Calculated properties

compound  symmetry  method  unit cell dimension a [angstrom]  length of lattice vector b [angstrom]  lattice parameter c [angstrom]
monoclinic TaW₇N₈  Pm  r2SCAN  5.735  2.864  9.996
monoclinic PZT 50/50  Pm  r2SCAN  4.030  7.975  4.299